Relaxed structures from a DFT study of Co on Si's site at the perfect 60° dislocation in Si (Fd-3m)

They can include metastable forms and reference structures, such as a clean host or a free molecule. Learned potentials proposed many of the starting structures, and made any amorphous part.

The defect in the dipole's cell (CoSi575, net moment 1.2 μB), relaxed in r2SCAN:
576
Lattice="18.2425 -18.9558 -1.0481 21.6862 18.9558 0.6063 0 0 15.3992" pbc="T T T"
Si 23.823 -0.405 -0.194
Si 25.965 0.432 -0.216
Si 17.625 -2.76 -0.064
Si 19.822 -16.2 0.009
Si 22.107 -15.401 0.021
Si 20.049 -6.722 0.048
Si 22.262 -5.927 0.044
Si 15.474 -3.596 0.004
Si 22.106 -3.561 -0.043
Si 24.317 -2.742 -0.032
Si 15.476 -15.435 0.062
Si 15.634 -13.084 0.133
Si 22.274 -13.032 0.07
Si 17.84 -12.252 0.087
Si 24.548 -12.268 0.111
Si 17.89 -9.891 0.105
Si 24.596 -9.873 0.106
Si 20.101 -9.086 0.08
Si 13.499 -6.834 0.144
Si 26.846 -6.644 0.113
Si 15.641 -5.95 0.084
Si 29.109 -3.318 0.053
Si 11.298 -3.177 0.14
Si 13.539 -9.152 0.173
Si 26.852 -9.071 0.164
Si 29.106 -5.766 0.17
Si 11.34 -9.884 0.342
Si 31.552 -2.647 0.324
Si 10.892 -0.929 0.329
Si 32.228 -0.332 0.436
Si 9.129 -6.142 0.48
Si 38.799 -0.425 0.513
Si 34.502 0.392 0.512
Si 6.914 -6.786 0.605
Si 9.145 -3.857 0.589
Si 34.943 2.728 0.725
Si 4.994 -2.746 0.757
Si 30.794 3.836 0.887
Si 33.023 6.766 0.877
Si 5.436 -0.41 0.969
Si 7.71 0.312 1.038
Si 1.147 0.412 0.974
Si 30.809 6.121 1.001
Si 29.047 0.905 1.135
Si 8.4 2.622 1.133
Si 28.597 9.864 1.14
Si 28.64 3.152 1.334
Si 10.842 3.292 1.342
Si 10.841 5.745 1.297
Si 26.439 6.814 1.336
Si 13.089 9.054 1.321
Si 26.398 9.132 1.308
Si 24.303 13.068 1.35
Si 17.675 5.913 1.434
Si 24.296 5.932 1.394
Si 13.096 6.631 1.366
Si 19.887 6.71 1.432
Si 19.835 9.074 1.402
Si 15.343 9.863 1.377
Si 22.047 9.879 1.377
Si 22.096 12.239 1.397
Si 15.389 12.259 1.368
Si 17.665 13.02 1.415
Si 24.462 15.419 1.421
Si 15.621 2.727 1.496
Si 22.312 2.745 1.54
Si 17.831 3.547 1.515
Si 24.465 3.577 1.47
Si 17.845 15.389 1.467
Si 20.126 16.187 1.48
Si 13.974 -0.455 1.672
Si 20.54 -0.414 1.721
Si 27.183 -0.302 1.735
Si 16.113 0.39 1.661
Si 22.72 0.402 1.727
Si 18.754 -15.4 1.944
Si 18.756 -3.567 1.875
Si 25.547 -3.499 1.925
Si 14.373 -2.806 1.922
Si 20.944 -2.762 1.862
Si 27.791 -2.615 1.95
Si 16.517 -16.239 1.968
Si 18.929 -13.039 2.001
Si 21.167 -12.237 1.996
Si 21.221 -9.869 2.005
Si 16.795 -9.099 2.035
Si 23.459 -9.079 2.021
Si 16.738 -6.744 2.01
Si 23.423 -6.698 1.982
Si 18.923 -5.928 1.965
Si 25.659 -5.885 2.017
Si 12.362 -3.907 2.045
Si 14.573 -12.265 2.066
Si 14.611 -9.927 2.094
Si 27.975 -9.916 2.111
Si 30.227 -6.614 2.135
Si 12.435 -6.19 2.12
Si 32.519 -5.88 2.244
Si 10.236 -9.165 2.304
Si 32.635 -3.493 2.276
Si 34.986 -2.764 2.346
Si 31.168 0.701 2.26
Si 10.23 -6.865 2.367
Si 35.498 -0.432 2.437
Si 8.128 -2.95 2.548
Si 37.768 0.379 2.454
Si 5.866 -5.964 2.552
Si 5.942 -3.638 2.651
Si 33.95 3.609 2.666
Si 10.847 -0.896 2.774
Si 31.747 2.927 2.757
Si 34.053 5.939 2.774
Si 2.192 -0.397 2.9
Si 4.479 0.407 2.937
Si 8.569 -0.667 2.958
Si 4.954 2.744 2.995
Si 29.716 6.823 2.975
Si 29.698 9.126 3.037
Si 7.3 3.468 3.06
Si 7.421 5.86 3.093
Si 27.551 6.041 3.242
Si 9.709 6.603 3.198
Si 11.964 9.906 3.223
Si 25.309 9.933 3.226
Si 12.149 2.627 3.322
Si 14.286 5.876 3.311
Si 16.52 6.693 3.347
Si 23.191 6.727 3.316
Si 16.48 9.074 3.311
Si 23.136 9.082 3.294
Si 18.72 9.86 3.328
Si 18.772 12.229 3.338
Si 25.346 12.26 3.261
Si 21.014 13.029 3.332
Si 25.562 2.788 3.414
Si 14.397 3.494 3.386
Si 21.177 3.556 3.445
Si 27.651 3.716 3.368
Si 21.006 5.916 3.363
Si 21.196 15.39 3.394
Si 23.438 16.22 3.375
Si 12.69 0.308 3.501
Si 18.992 2.748 3.46
Si 17.22 -0.423 3.626
Si 19.385 0.4 3.617
Si 23.928 -0.393 3.676
Si 26.099 0.478 3.673
Si 15.485 -3.602 3.847
Si 22.114 -3.553 3.809
Si 17.633 -2.766 3.789
Si 24.334 -2.741 3.829
Si 19.82 -16.197 3.859
Si 15.461 -15.435 3.899
Si 22.103 -15.393 3.87
Si 22.272 -13.027 3.92
Si 17.839 -12.253 3.934
Si 20.102 -9.085 3.928
Si 20.053 -6.718 3.894
Si 15.64 -5.957 3.939
Si 22.267 -5.922 3.895
Si 11.22 -2.997 3.854
Si 15.628 -13.08 3.972
Si 24.546 -12.263 3.959
Si 17.889 -9.891 3.953
Si 24.594 -9.87 3.956
Si 26.851 -9.071 4.017
Si 13.512 -6.874 4.048
Si 26.84 -6.645 3.971
Si 29.092 -5.76 4.037
Si 29.081 -3.311 3.979
Si 13.543 -9.185 4.052
Si 11.337 -9.909 4.198
Si 31.506 -2.646 4.19
Si 32.054 -0.308 4.207
Si 9.138 -6.097 4.318
Si 34.399 0.404 4.326
Si 6.924 -6.759 4.447
Si 9.137 -3.799 4.414
Si 38.804 -0.43 4.367
Si 5.02 -2.747 4.623
Si 34.918 2.729 4.56
Si 33.013 6.738 4.735
Si 1.132 0.417 4.817
Si 30.8 3.776 4.766
Si 5.538 -0.421 4.859
Si 30.799 6.074 4.864
Si 7.882 0.292 4.975
Si 8.434 2.629 4.994
Si 28.601 9.888 4.984
Si 26.427 6.854 5.131
Si 26.395 9.165 5.129
Si 10.858 3.302 5.2
Si 10.847 5.753 5.152
Si 24.295 5.943 5.236
Si 13.098 6.642 5.214
Si 13.086 9.069 5.171
Si 15.343 9.864 5.229
Si 22.048 9.877 5.227
Si 22.098 12.239 5.249
Si 15.388 12.257 5.229
Si 24.309 13.063 5.211
Si 15.612 2.725 5.343
Si 28.716 2.974 5.326
Si 24.449 3.59 5.321
Si 17.672 5.91 5.286
Si 19.886 6.706 5.285
Si 19.835 9.072 5.254
Si 17.663 13.017 5.265
Si 17.831 15.383 5.316
Si 24.479 15.418 5.284
Si 20.116 16.184 5.325
Si 22.301 2.752 5.382
Si 17.828 3.541 5.365
Si 13.843 -0.501 5.495
Si 16.01 0.377 5.495
Si 22.712 0.408 5.542
Si 20.548 -0.414 5.551
Si 18.757 -3.571 5.726
Si 20.94 -2.761 5.709
Si 27.243 -0.323 5.679
Si 16.502 -16.235 5.811
Si 18.746 -15.403 5.793
Si 21.165 -12.24 5.847
Si 23.42 -6.702 5.837
Si 18.931 -5.93 5.815
Si 12.29 -3.739 5.808
Si 25.541 -3.505 5.798
Si 14.377 -2.81 5.758
Si 18.924 -13.042 5.852
Si 14.591 -12.278 5.921
Si 21.218 -9.871 5.856
Si 16.8 -9.097 5.886
Si 23.458 -9.082 5.874
Si 16.747 -6.741 5.86
Si 12.387 -6.064 5.936
Si 25.656 -5.889 5.88
Si 27.789 -2.639 5.887
Si 14.628 -9.952 5.954
Si 27.975 -9.909 5.965
Si 30.222 -6.6 6.004
Si 10.24 -9.147 6.145
Si 32.515 -5.867 6.098
Si 32.628 -3.476 6.139
Si 10.221 -6.845 6.206
Si 34.98 -2.758 6.194
Si 31.367 0.643 6.229
Si 35.456 -0.421 6.252
Si 37.746 0.382 6.286
Si 5.884 -5.959 6.408
Si 8.189 -2.95 6.422
Si 29.089 0.875 6.413
Si 5.987 -3.629 6.515
Si 33.994 3.617 6.532
Si 31.808 2.927 6.634
Si 34.071 5.944 6.63
Si 2.172 -0.393 6.728
Si 4.44 0.418 6.746
Si 4.952 2.75 6.836
Si 29.708 6.844 6.815
Si 8.77 -0.725 6.916
Si 7.3 3.484 6.9
Si 7.42 5.87 6.939
Si 29.701 9.144 6.877
Si 9.709 6.611 7.048
Si 27.575 3.887 7.134
Si 27.502 6.169 7.06
Si 23.142 9.084 7.145
Si 11.963 9.917 7.078
Si 25.327 9.909 7.086
Si 25.364 12.247 7.116
Si 12.152 2.596 7.181
Si 25.553 2.799 7.247
Si 14.393 3.487 7.237
Si 14.281 5.872 7.16
Si 21.014 5.915 7.214
Si 16.516 6.69 7.197
Si 23.199 6.731 7.167
Si 16.477 9.071 7.163
Si 18.716 9.858 7.177
Si 18.767 12.227 7.189
Si 21.008 13.026 7.181
Si 21.186 15.387 7.238
Si 23.422 16.224 7.214
Si 18.995 2.748 7.31
Si 21.181 3.554 7.298
Si 17.219 -0.418 7.442
Si 12.753 0.282 7.423
Si 19.396 0.4 7.448
Si 23.816 -0.401 7.509
Si 25.949 0.457 7.495
Si 17.624 -2.761 7.632
Si 19.822 -16.2 7.707
Si 22.107 -15.401 7.72
Si 20.051 -6.721 7.748
Si 22.263 -5.924 7.749
Si 15.474 -3.597 7.701
Si 22.097 -3.558 7.656
Si 24.302 -2.739 7.68
Si 15.475 -15.436 7.763
Si 15.634 -13.084 7.833
Si 22.275 -13.032 7.77
Si 17.84 -12.252 7.786
Si 24.548 -12.266 7.812
Si 17.89 -9.891 7.805
Si 24.597 -9.871 7.81
Si 20.101 -9.086 7.78
Si 13.499 -6.834 7.843
Si 26.845 -6.64 7.833
Si 15.641 -5.95 7.783
Si 11.299 -3.177 7.84
Si 13.539 -9.153 7.872
Si 26.852 -9.067 7.873
Si 29.098 -5.749 7.92
Si 29.085 -3.296 7.931
Si 11.34 -9.885 8.042
Si 10.893 -0.929 8.029
Si 31.538 -2.644 8.083
Si 9.129 -6.142 8.18
Si 38.797 -0.425 8.21
Si 32.222 -0.332 8.155
Si 34.498 0.391 8.222
Si 6.914 -6.786 8.305
Si 9.146 -3.857 8.289
Si 34.942 2.727 8.428
Si 4.994 -2.746 8.456
Si 30.792 3.833 8.593
Si 33.022 6.765 8.578
Si 5.437 -0.41 8.668
Si 7.711 0.313 8.737
Si 1.146 0.412 8.671
Si 30.808 6.118 8.702
Si 8.401 2.622 8.832
Si 28.598 9.865 8.84
Si 29.037 0.896 8.862
Si 28.639 3.148 9.037
Si 10.843 3.294 9.041
Si 10.842 5.748 8.997
Si 26.438 6.816 9.036
Si 13.084 9.066 9.022
Si 26.398 9.134 9.008
Si 24.303 13.067 9.048
Si 17.675 5.913 9.133
Si 24.293 5.938 9.094
Si 13.094 6.639 9.061
Si 19.888 6.709 9.131
Si 19.835 9.074 9.101
Si 15.341 9.868 9.078
Si 22.047 9.877 9.076
Si 22.096 12.238 9.095
Si 15.383 12.264 9.084
Si 17.661 13.022 9.115
Si 24.462 15.419 9.119
Si 15.622 2.726 9.194
Si 22.307 2.748 9.24
Si 17.831 3.547 9.213
Si 24.458 3.587 9.17
Si 17.835 15.391 9.165
Si 20.12 16.187 9.173
Si 13.975 -0.455 9.371
Si 20.535 -0.411 9.421
Si 27.152 -0.298 9.433
Si 16.114 0.389 9.359
Si 22.712 0.406 9.427
Si 18.755 -15.4 9.643
Si 18.749 -3.567 9.574
Si 25.534 -3.484 9.632
Si 14.375 -2.806 9.621
Si 20.933 -2.76 9.56
Si 16.52 -16.239 9.667
Si 18.929 -13.039 9.701
Si 21.168 -12.237 9.695
Si 21.222 -9.868 9.705
Si 16.795 -9.099 9.734
Si 23.459 -9.077 9.724
Si 16.737 -6.744 9.709
Si 23.429 -6.695 9.686
Si 18.922 -5.928 9.664
Si 25.663 -5.873 9.737
Si 12.363 -3.907 9.745
Si 14.573 -12.265 9.766
Si 14.611 -9.928 9.794
Si 27.977 -9.917 9.817
Si 12.435 -6.189 9.82
Si 27.745 -2.575 9.834
Si 30.217 -6.606 9.881
Si 10.236 -9.164 10.004
Si 32.511 -5.867 9.957
Si 32.64 -3.48 10.027
Si 34.989 -2.764 10.049
Si 31.165 0.689 9.987
Si 10.23 -6.865 10.066
Si 35.505 -0.432 10.142
Si 8.128 -2.95 10.248
Si 37.771 0.379 10.153
Si 5.866 -5.964 10.252
Si 5.942 -3.637 10.35
Si 33.95 3.608 10.369
Si 10.847 -0.896 10.474
Si 31.748 2.919 10.459
Si 34.053 5.938 10.474
Si 2.191 -0.397 10.597
Si 4.479 0.406 10.635
Si 8.569 -0.667 10.658
Si 4.953 2.744 10.694
Si 29.716 6.824 10.675
Si 29.698 9.127 10.737
Si 7.3 3.468 10.759
Si 7.421 5.859 10.793
Si 27.55 6.043 10.943
Si 9.71 6.604 10.898
Si 11.964 9.913 10.929
Si 25.309 9.934 10.926
Si 12.149 2.627 11.021
Si 14.286 5.878 11.007
Si 16.52 6.693 11.045
Si 23.19 6.728 11.019
Si 16.48 9.074 11.011
Si 23.135 9.083 10.995
Si 18.72 9.86 11.026
Si 18.772 12.23 11.037
Si 25.345 12.261 10.96
Si 21.013 13.029 11.03
Si 25.552 2.803 11.113
Si 14.397 3.496 11.083
Si 21.176 3.558 11.146
Si 27.647 3.718 11.067
Si 21.005 5.917 11.063
Si 21.194 15.39 11.089
Si 23.437 16.22 11.071
Si 12.691 0.308 11.2
Si 18.992 2.748 11.161
Si 17.219 -0.422 11.327
Si 19.384 0.401 11.319
Si 23.92 -0.388 11.374
Si 26.084 0.501 11.367
Si 15.485 -3.601 11.548
Si 22.094 -3.553 11.507
Si 17.632 -2.766 11.49
Si 24.303 -2.74 11.521
Si 19.82 -16.198 11.559
Si 15.467 -15.43 11.598
Si 22.101 -15.396 11.569
Si 22.271 -13.031 11.619
Si 17.841 -12.251 11.634
Si 20.102 -9.084 11.628
Si 20.051 -6.718 11.594
Si 15.64 -5.956 11.638
Si 22.264 -5.921 11.594
Si 11.221 -2.997 11.553
Si 15.632 -13.077 11.671
Si 24.542 -12.268 11.658
Si 17.89 -9.89 11.653
Si 24.593 -9.877 11.656
Si 26.844 -9.073 11.718
Si 13.512 -6.874 11.747
Si 26.871 -6.652 11.673
Co 29.106 -3.318 11.652
Si 13.543 -9.185 11.751
Si 29.089 -5.686 11.773
Si 11.337 -9.909 11.897
Si 31.446 -2.65 11.92
Si 32.094 -0.345 11.911
Si 9.138 -6.096 12.018
Si 34.41 0.415 12.028
Si 6.924 -6.758 12.146
Si 9.137 -3.798 12.113
Si 38.808 -0.431 12.066
Si 5.019 -2.747 12.322
Si 34.93 2.733 12.26
Si 33.013 6.739 12.435
Si 1.134 0.417 12.516
Si 30.801 3.776 12.463
Si 5.537 -0.422 12.558
Si 30.799 6.074 12.563
Si 7.88 0.291 12.675
Si 8.434 2.628 12.693
Si 28.6 9.889 12.684
Si 26.426 6.855 12.831
Si 26.394 9.166 12.829
Si 10.857 3.301 12.9
Si 10.848 5.751 12.851
Si 24.295 5.944 12.941
Si 13.099 6.637 12.912
Si 13.088 9.06 12.869
Si 15.344 9.863 12.928
Si 22.048 9.878 12.928
Si 22.098 12.239 12.948
Si 15.39 12.255 12.928
Si 24.309 13.064 12.91
Si 15.611 2.726 13.042
Si 28.718 2.97 13.021
Si 24.448 3.59 13.028
Si 17.672 5.909 12.985
Si 19.886 6.707 12.985
Si 19.835 9.073 12.953
Si 17.665 13.016 12.964
Si 17.842 15.383 13.014
Si 24.477 15.419 12.983
Si 20.122 16.183 13.023
Si 22.3 2.753 13.084
Si 17.827 3.541 13.065
Si 13.842 -0.501 13.195
Si 16.01 0.378 13.196
Si 22.711 0.41 13.242
Si 20.547 -0.413 13.253
Si 27.245 -0.334 13.34
Si 18.755 -3.57 13.43
Si 20.938 -2.761 13.414
Si 27.781 -2.664 13.401
Si 16.505 -16.235 13.51
Si 18.747 -15.404 13.493
Si 21.164 -12.241 13.547
Si 23.419 -6.704 13.533
Si 18.93 -5.929 13.515
Si 12.29 -3.739 13.508
Si 25.532 -3.51 13.465
Si 14.377 -2.809 13.459
Si 18.924 -13.042 13.551
Si 14.592 -12.277 13.62
Si 21.217 -9.872 13.555
Si 16.801 -9.096 13.585
Si 23.456 -9.085 13.57
Si 16.746 -6.741 13.56
Si 12.387 -6.064 13.636
Si 25.654 -5.895 13.561
Si 14.629 -9.951 13.654
Si 27.978 -9.916 13.659
Si 30.23 -6.633 13.668
Si 10.24 -9.147 13.844
Si 32.515 -5.864 13.79
Si 32.668 -3.469 13.796
Si 10.221 -6.845 13.905
Si 35.002 -2.761 13.897
Si 35.47 -0.422 13.947
Si 31.38 0.644 13.906
Si 37.753 0.382 13.987
Si 5.883 -5.959 14.107
Si 8.188 -2.95 14.121
Si 29.095 0.861 14.086
Si 5.985 -3.629 14.214
Si 33.996 3.62 14.228
Si 31.81 2.925 14.33
Si 34.072 5.945 14.33
Si 2.171 -0.393 14.429
Si 4.44 0.418 14.446
Si 4.952 2.749 14.535
Si 29.708 6.844 14.514
Si 8.769 -0.725 14.615
Si 7.299 3.482 14.6
Si 7.419 5.868 14.637
Si 29.701 9.144 14.577
Si 9.709 6.608 14.747
Si 27.577 3.884 14.828
Si 27.502 6.167 14.758
Si 23.141 9.085 14.847
Si 11.971 9.9 14.78
Si 25.326 9.91 14.786
Si 25.363 12.247 14.816
Si 12.151 2.596 14.88
Si 25.562 2.785 14.948
Si 14.393 3.485 14.938
Si 14.282 5.87 14.86
Si 21.013 5.915 14.915
Si 16.516 6.688 14.897
Si 23.199 6.73 14.87
Si 16.478 9.068 14.861
Si 18.717 9.858 14.877
Si 18.77 12.226 14.887
Si 21.009 13.026 14.881
Si 21.187 15.387 14.939
Si 23.423 16.224 14.915
Si 18.995 2.748 15.011
Si 21.181 3.554 15
Si 17.219 -0.417 15.143
Si 12.752 0.282 15.123
Si 19.396 0.4 15.15
